Calculated properties

Within PET-MAD-S 1.6 (machine-learned potential), tetragonal TaIr2Cu [I4/mmm] is found to have an incompressibility of 233 GPa.
cubic Ti3TlC [Pm-3m] was studied in r2SCAN meta-GGA, where its incompressibility equals 157 GPa.
Within MACE-MPA-0 (machine-learned potential), hexagonal HfRu6Zn [P-6m2] is found to have an incompressibility of 199 GPa.
monoclinic TaSnSe4 [C2/m] was studied in rVV10, where its incompressibility equals 36 GPa.